According to HSE06 ΔSCF on r²SCAN+rVV10 geometries, an O atom (in C2CoNO3; bonded to N) of the adsorbed product of the step Co(CO)3(NO) → Co(CO)2(NO)* + CO on hydroxylated m-HfO2(-111) with terminal and bridging OH coverages of 2.3 and 2.3 nm⁻² (coverage 0.76 per nm²) (remark: not checked against measurements; the product may have lower forms; less sure, as electrons probably drifted into a level that the hole pulls down) has a ΔBE(O 1s) vs. O bonded to N in Co(CO)3(NO)(g) of -1.93 eV. At the LAK ΔSCF on r²SCAN geometries level, an O atom (neighbours Ga at 1.88 Å (which has 4 O), Ga at 1.93 Å (4 O), In at 2.15 Å (5 O); 2.35 Å from the defect) at interstitial H (charge -1; as H on metal; nearest metals Ga at 1.6 Å, Ga at 1.8 Å, Ga at 2.9 Å, Ga at 3.1 Å and In at 3.2 Å) in amorphous indium gallium oxide with an atomic In:Ga ratio of 1:2 (remark: not checked against measurements; a learned potential made the glass; usually not the lowest form at this charge; includes a lasting rearrangement of the glass; without the cell's charged background, about 0.2 eV higher per unit of positive charge) shows an O 1s core-level shift (CLS) from the mean O binding energy in the pristine film of -0.32 eV. At the PBEsol ΔSCF on HSE06 geometries level, an O atom (bonded to 1 Ga at 1.85 Å, 1 Zn at 1.89 Å and 1 In at 2.19 Å; 3.6 Å from the defect's centre; 1.7 Å into the amorphous In3GaZn2O8 from the interface) at an In vacancy with added H (charge -2; 2.3 Å into the amorphous In3GaZn2O8 from the interface) in a stack of amorphous Al2O3 on amorphous In3GaZn2O8 (remark: atoms' shifts narrowly missed their lab check; one small model of the interface; includes a wider rearrangement of the stack; atoms move off their sites) shows an O 1s core-level shift with respect to the mean binding energy in the interior of a-In3GaZn2O8 without the defect of -0.52 eV, an O 1s initial-state shift with respect to the average binding energy in the interior of the amorphous In3GaZn2O8 without the defect of -0.81 eV and a ΔBE(O 1s), final-state component, w.r.t. avg. BE inside defect-free a-In3GaZn2O8 of 0.29 eV. At the r²SCAN ΔSCF level, an O atom (neighbours Ga at 1.81 Å (which has 4 O), Ga at 1.84 Å (5 O), Zn at 2.06 Å (4 O); 3.53 Å from the defect) at an O vacancy (charge 0; the missing O was bonded to 2 Ga and 1 Zn; nearest metals Ga at 1.4 Å, Ga at 1.6 Å, Zn at 2.4 Å, Ga at 3.1 Å and Ga at 3.3 Å) in amorphous gallium zinc oxide with an atomic Ga:Zn ratio of 2:1 (remark: not checked against measurements; a learned potential made the glass) shows an O 1s core-level shift (CLS) from the mean O binding energy in the pristine film of -0.49 eV. According to PBEsol ΔSCF on HSE06 geometries, an O atom (bonded to 1 Ga at 1.82 Å and 2 Zn at 2.00 to 2.05 Å; 2.6 Å from the defect's centre; 6.8 Å into the amorphous InGaZnO4 from the interface) at W on Ga's site with added H (charge +3; spin moment 1 μB; 6.8 Å into the amorphous InGaZnO4 from the interface) in a stack of a-SiO2/a-InGaZnO4 stack (remark: atoms' shifts narrowly missed their lab check; one small model of the interface; the mean of any spin-split line; includes a wider rearrangement of the stack; an unsure alignment) has an O 1s core-level shift relative to the same atom in the defect-free structure of 0.64 eV. At the r²SCAN ΔSCF on HSE06 geometries level, an O atom (bonded to 1 Si at 1.66 Å and 1 As at 1.80 Å with an angle of 115°; bonded to the added As; 1.0 Å into the amorphous Si3N4 from the interface) at a Si dangling bond (backed by two N and one O) with As in place of the Si (charge 0; 0.4 Å into the amorphous Si3N4 from the interface) in a stack of SiO2 over Si3N4 (remark: atoms' shifts narrowly missed their lab check; one small model of the interface; includes this model's interface dipole) shows an O 1s core-level shift with respect to the mean binding energy in the interior of a-SiO2 without the defect of -1.19 eV. According to HSE06 ΔSCF on r²SCAN+rVV10 geometries, an O atom (in C10H14IrO4; bonded to C and Ir; O-C 1.28 Å, O-Ir 1.99 Å; one of 2 alike) of the adsorbed product of the step O-H* + Ir(acac)3 → O-Ir(acac)2* + Hacac on hydroxylated α-Al2O3(0001) termination with 15.3 μ-OH/nm² (coverage 0.73 per nm²) (remark: not checked against measurements; the product may have lower forms) has a core-level O 1s binding-energy shift (relative to O bonded to C and Ir in gaseous Ir(acac)3) of -0.69 eV. According to HSE06 ΔSCF on r²SCAN geometries, an O atom (neighbours Ga at 1.88 Å (which has 4 O), Ga at 1.88 Å (4 O), In at 2.37 Å (5 O), In at 2.48 Å (6 O); 2.46 Å from the defect) at interstitial H (charge -1; as H on metal; nearest metals In at 1.8 Å, Ga at 2.2 Å, Zn at 2.6 Å, Zn at 2.7 Å and Ga at 2.9 Å) in amorphous oxide with a metal composition of In:Ga:Zn = 5:1:6 (remark: not checked against measurements; a learned potential made the glass; usually not the lowest form at this charge; without the cell's charged background, about 0.2 eV higher per unit of positive charge) has an O 1s core-level shift (CLS) from the mean O binding energy in the pristine film of 0.68 eV. According to HSE06 ΔSCF on r²SCAN geometries, F on O's site next to Zr on La's site in hexagonal La2O3 (P-3m1) (charge +2, on the O site with 6 La at 2.73 Å, atom: O with 1 Zr at 2.17 Å, 4 La at 2.70 to 2.88 Å and 2 O at 2.76 to 2.80 Å, 2.2 Å from the defect) (remark: such values missed their lab check) has a ΔE_B(O 1s) relative to the same site in the perfect lattice of 0.55 eV and an O 1s core-level shift with respect to the site-averaged pristine bulk value of 0.28 eV. At the HSE06 ΔSCF on r²SCAN geometries level, an O atom (neighbours Ga at 1.82 Å (which has 4 O), Ga at 1.89 Å (4 O), Ga at 2.23 Å (5 O); 3.09 Å from the defect) at an O vacancy holding one H (charge -1; as H on metal; the missing O was bonded to 1 In and 2 Zn; nearest metals Zn at 1.7 Å, Zn at 1.9 Å, In at 2.3 Å, Ga at 3.3 Å and Ga at 3.7 Å) in amorphous oxide with a metal composition of In:Ga:Zn = 1:2:1 (remark: not checked against measurements; a learned potential made the glass; metals trap two of the electrons, and in HSE06 such forms are almost never as stable as charge +1; without the cell's charged background, about 0.2 eV higher per unit of positive charge) shows an O 1s core-level shift (CLS) from the mean O binding energy in the pristine film of 0.51 eV. According to HSE06 ΔSCF on HSE06+D3(BJ) geometries, an O atom (bonded to 2 Al at 1.72 to 1.74 Å with an angle of 119°; 3.1 Å from the defect's centre; 1.6 Å into the amorphous Al2O3 from the interface) at an O dangling bond (backed by two Al) (charge -1; 1.1 Å into the amorphous Al2O3 from the interface) in a stack of a-Al2O3/1L-MoS2 heterostructure (remark: atoms' shifts narrowly missed their lab check; one small model of the interface; includes a wider rearrangement of the stack) has an O 1s core-level shift relative to the same atom in the defect-free structure of -1.01 eV. At the PBEsol ΔSCF on r²SCAN+rVV10 geometries level, an O atom (in C4H11O3Ti; bonded to C and Ti) of the adsorbed product of the step O-Ti(OEt)3* + H2O → O-Ti(OH)(OEt)2* + EtOH (earlier: Ti(OEt)4 monomer binds at O-H and loses OEt as EtOH) on OH-terminated anatase TiO2(001) (4.7 terminal OH nm⁻²) (coverage 0.78 per nm²) (remark: not checked against measurements; the real surface's full reconstruction is left out; the product may have lower forms) shows a core-level O 1s binding-energy shift (relative to O bonded to C and Ti in gaseous Ti(OEt)4) of -0.09 eV. At the LAK ΔSCF on r²SCAN geometries level, an O atom (neighbours Ga at 1.89 Å (which has 5 O), Zn at 1.90 Å (4 O), Zn at 1.91 Å (5 O); 3.95 Å from the defect) at an O vacancy (charge 0; the missing O was bonded to 1 In and 3 Zn; nearest metals Zn at 1.5 Å, In at 1.9 Å, Zn at 2.3 Å, Zn at 2.5 Å and Zn at 3.7 Å) in amorphous In-Ga-Zn oxide (In:Ga:Zn = 2:1:2) (remark: not checked against measurements; a learned potential made the glass) shows an O 1s core-level shift (CLS) from the mean O binding energy in the pristine film of -0.44 eV. At the HSE06 ΔSCF on r²SCAN geometries level, an O atom (neighbours Zn at 1.88 Å (which has 4 O), Zn at 1.98 Å (2 O), Zn at 2.01 Å (4 O), Zn at 2.12 Å (4 O); 3.12 Å from the defect) at an O vacancy with one H 2.6 Å away (charge -1; as H on metal; the missing O was bonded to 4 Zn; the metals nearest to the vacant site are Zn at 1.5 Å, Zn at 1.6 Å, Zn at 1.8 Å, Zn at 2.1 Å and Zn at 3.5 Å) in amorphous gallium zinc oxide with an atomic Ga:Zn ratio of 1:2 (remark: not checked against measurements; a learned potential made the glass; metals trap two of the electrons, and in HSE06 such forms are almost never as stable as charge +1; without the cell's charged background, about 0.2 eV higher per unit of positive charge) shows an O 1s core-level shift (CLS) from the mean O binding energy in the pristine film of 0.12 eV. At the r²SCAN ΔSCF on HSE06 geometries level, an O atom (bonded to 1 H at 1.03 Å and 3 Ga at 1.92 to 2.17 Å; bonded to the added H; 5.6 Å into the β-Ga2O3 from the interface) at an O vacancy with added 2 H (charge +4; 2.5 Å into the β-Ga2O3 from the interface) in a stack of a-Al2O3 on (-201)-oriented β-Ga2O3 (remark: atoms' shifts narrowly missed their lab check; one small model of the interface; the glass has partly ordered; includes a wider rearrangement of the stack; atoms move off their sites; the passivant doesn't stay bonded at the defect) shows an O 1s core-level shift relative to the same atom in the defect-free structure of 2.58 eV. According to r²SCAN ΔSCF, an O atom (neighbours Ga at 1.84 Å (which has 4 O), Ga at 1.89 Å (4 O), Zn at 1.96 Å (4 O)) in amorphous oxide with a metal composition of In:Ga:Zn = 1:4:1 (defect-free, quenched sample 7) (remark: not checked against measurements; a learned potential made the glass) has an O 1s core-level shift (CLS) from the mean O binding energy in the pristine film of 0.15 eV. According to HSE06 ΔSCF, an O atom (bonded to 2 Si at 1.62 to 1.64 Å with an angle of 140°; 4.1 Å from the defect's centre; 0.6 Å into the amorphous SiO2 from the interface) at a Si vacancy with added H (charge -1; 3.0 Å into the Si from the interface) in a stack of SiO2 on Si(001) (model 3) (remark: atoms' shifts narrowly missed their lab check; one small model of the interface; atoms move off their sites) has an O 1s core-level shift with respect to the mean binding energy in the interior of a-SiO2 without the defect of -1.25 eV. According to PBEsol ΔSCF on HSE06 geometries, an O atom (bonded to 2 Zr at 2.08 to 2.41 Å and 2 Hf at 2.16 to 2.30 Å; 2.3 Å from the defect's centre; 5.2 Å into the orthorhombic Hf0.5Zr0.5O2 from the interface) at an O vacancy (charge +2; 4.5 Å into the orthorhombic Hf0.5Zr0.5O2 from the interface) in a stack of orthorhombic Hf0.5Zr0.5O2(100) on amorphous SiO2 (remark: atoms' shifts narrowly missed their lab check; one small model of the interface; the alloy is an ordered stand-in; includes a wider rearrangement of the stack) has an O 1s core-level shift relative to the same atom in the defect-free structure of 0.38 eV, an initial-state component of the O 1s CLS vs. the same atom in the defect-free cell of 0.48 eV and a final-state contribution to the O 1s core-level shift relative to the same atom without the defect of -0.10 eV. According to HSE06 ΔSCF on r²SCAN geometries, an O atom (neighbours In at 2.10 Å (which has 5 O), In at 2.15 Å (6 O), In at 2.23 Å (6 O); 1.64 Å from the defect) at an O vacancy holding one H (charge +1; as H on metal; the missing O was bonded to 4 In; nearest metals In at 2.3 Å, In at 2.4 Å, In at 2.5 Å, In at 2.5 Å and In at 3.0 Å) in amorphous In2O3 (remark: not checked against measurements; a learned potential made the glass; without the cell's charged background, about 0.2 eV higher per unit of positive charge) has an O 1s core-level shift (CLS) from the mean O binding energy in the pristine film of -0.19 eV. According to r²SCAN ΔSCF, an O atom (neighbours Zn at 1.90 Å (which has 4 O), Zn at 1.92 Å (4 O), Zn at 1.99 Å (4 O), In at 2.19 Å (5 O)) in amorphous oxide with a metal composition of In:Ga:Zn = 2:1:3 (defect-free, quenched sample 7) (remark: not checked against measurements; a learned potential made the glass) has an O 1s core-level shift (CLS) from the mean O binding energy in the pristine film of 0.23 eV. At the LAK ΔSCF on r²SCAN geometries level, an O atom (bonded to 3 Hf at 2.02 to 2.13 Å; 2.7 Å from the defect's centre; 4.5 Å into the monoclinic HfO2(010) from the electrode's outer plane) at interstitial C (2.1 Å into the monoclinic HfO2(010) from the electrode's outer plane) in a stack of monoclinic HfO2(010) sandwiched between TiN(001) electrodes (remark: atoms' shifts narrowly missed their lab check; one small model of the interface; the stack has a lower, rebuilt form; includes a wider rearrangement of the stack; atoms move off their sites; the shift's zero is unsure by a few tenths of an eV) shows an O 1s binding energy minus its mean over atoms 3 to 5.5 Å from the metal in monoclinic HfO2(010) without the defect of -0.77 eV. At the r²SCAN ΔSCF level, an added O atom (bonded to 6 Ti at 2.13 to 2.25 Å; 1.2 Å into the electrode from the electrode's outer plane that the polarization points towards) at O on N's site (1.2 Å into the electrode from the electrode's outer plane that the polarization points towards) in a stack of orthorhombic Hf0.5Zr0.5O2 sandwiched between two TiN(111) electrodes (remark: atoms' shifts narrowly missed their lab check; one small model of the interface; the stack's own moments are left out; the shift's zero is unsure by a few tenths of an eV; includes this model's interface dipole) shows an O 1s core-level shift from the average 3–5.5 Å-from-metal line of undefected orthorhombic Hf0.5Zr0.5O2 of 0.24 eV. According to HSE06 ΔSCF on HSE06+D3(BJ) geometries, an O atom (bonded to 2 Hf at 1.93 to 1.98 Å with an angle of 109°; 3.0 Å from the defect's centre; 1.2 Å into the amorphous HfO2 from the interface) at an O dangling bond (backed by one Hf) with Cl in place of the O (charge 0; 1.2 Å into the amorphous HfO2 from the interface) in a stack of a-HfO2/1L-WSe2 heterostructure (remark: atoms' shifts narrowly missed their lab check; one small model of the interface) has an O 1s core-level shift relative to the same atom in the defect-free structure of -0.25 eV. According to HSE06 ΔSCF, an O atom (bonded to 2 Si at 1.61 to 1.62 Å with an angle of 153°; 2.5 Å from the defect's centre; 4.9 Å into the amorphous SiO2 from the other interface) at an O vacancy (charge 0; 5.5 Å into the amorphous SiO2 from the interface) in a stack of SiO2/Si0.75Ge0.25(110) strained to Si (remark: atoms' shifts narrowly missed their lab check; one small model of the interface) has an O 1s core-level shift relative to the same atom in the defect-free structure of -0.12 eV. According to PBEsol ΔSCF on HSE06 geometries, an added O atom (bonded to 2 Al at 1.78 to 1.84 Å and 1 In at 2.12 Å; 0.3 Å into the amorphous Al2O3 from the interface) at interstitial O (charge -2; 0.3 Å into the amorphous Al2O3 from the interface) in a stack of a-Al2O3/a-InGaZn4O7 stack (remark: atoms' shifts narrowly missed their lab check; one small model of the interface; includes a wider rearrangement of the stack; atoms move off their sites) has an O 1s core-level shift with respect to the mean binding energy in the interior of a-Al2O3 without the defect of -0.37 eV, an O 1s initial-state shift with respect to the average binding energy in the interior of the amorphous Al2O3 without the defect of 0.14 eV and a ΔBE(O 1s), final-state component, w.r.t. avg. BE inside defect-free a-Al2O3 of -0.51 eV. According to HSE06 ΔSCF, an O atom (bonded to 1 Al at 1.78 Å, 1 Ga at 1.88 Å and 1 In at 2.23 Å; 2.0 Å from the defect's centre; 0.5 Å into the amorphous InGa3Zn2O8 from the interface) at an O vacancy (charge 0; 0.2 Å into the amorphous InGa3Zn2O8 from the interface) in a stack of a-Al2O3/a-InGa3Zn2O8 stack (remark: atoms' shifts narrowly missed their lab check; one small model of the interface) has an O 1s core-level shift relative to the same atom in the defect-free structure of -0.50 eV. At the LAK ΔSCF on r²SCAN geometries level, an added O atom (bonded to 4 Ta at 1.99 to 2.07 Å; 3.2 Å into the electrode from the electrode's outer plane) at interstitial O (3.2 Å into the electrode from the electrode's outer plane) in a stack of amorphous HfO2 between TaN(001) electrodes with 4.8 more O per nm² (remark: atoms' shifts narrowly missed their lab check; one small model of the interface; the stack has a lower, rebuilt form; includes a wider rearrangement of the stack; the shift's zero is unsure by a few tenths of an eV; includes this model's interface dipole) shows an E_B(O 1s) − ⟨E_B⟩(O 1s in defect-free amorphous HfO2, 3–5.5 Å from the metal) of 0.27 eV. According to r²SCAN ΔSCF on HSE06 geometries, an O atom (bonded to 1 C at 1.47 Å and 1 Si at 1.65 Å with an angle of 128°; 5.0 Å from the defect's centre; 1.2 Å into the amorphous SiO2 from the interface) at an O vacancy (charge 0; 0.3 Å into the amorphous SiO2 from the interface) in a stack of SiO2/4H-SiC(1-100) (remark: atoms' shifts narrowly missed their lab check; one small model of the interface) has an O 1s core-level shift with respect to the mean binding energy in the interior of a-SiO2 without the defect of -0.32 eV. At the r²SCAN ΔSCF on HSE06 geometries level, an O atom (bonded to 3 Al at 1.79 to 1.96 Å and 1 Hf at 2.39 Å; 1.9 Å into the amorphous Al2O3 from the interface) in a stack of a-HfO2/a-Al2O3 stack (remark: atoms' shifts narrowly missed their lab check; one small model of the interface) shows an O 1s BE shift (reference: mean peak position inside the amorphous Al2O3 film) of 0.44 eV. According to HSE06 ΔSCF, an O atom (bonded to 2 Zn at 1.97 to 2.05 Å and 2 In at 2.15 to 2.30 Å; 2.7 Å from the defect's centre; 6.9 Å into the amorphous InGaZnO4 from the interface) at an O vacancy with added F (charge +1; 6.0 Å into the amorphous InGaZnO4 from the interface) in a stack of a-Al2O3/a-InGaZnO4 stack (remark: atoms' shifts narrowly missed their lab check; one small model of the interface; includes a wider rearrangement of the stack) has an O 1s core-level shift relative to the same atom in the defect-free structure of 0.50 eV. At the HSE06 ΔSCF level, an O atom (bonded to 3 Al at 1.70 to 1.95 Å; 3.8 Å from the defect's centre; 2.8 Å into the amorphous Al2O3 from the interface) at interstitial H (charge -1; 0.9 Å into the Si from the interface) in a stack of Si(001)–Al2O3 interface (remark: atoms' shifts narrowly missed their lab check; one small model of the interface) shows an O 1s core-level shift relative to the same atom in the defect-free structure of 1.02 eV.